Simulation summary

Calculations on Ba4Zr3TiO12 (Im-3m) with rigid-ion Morse (force field) yield a ΔH_mix relative to BaTiO3 (Pm-3m) and BaZrO3 (Pm-3m) of 2.802 meV atom⁻¹.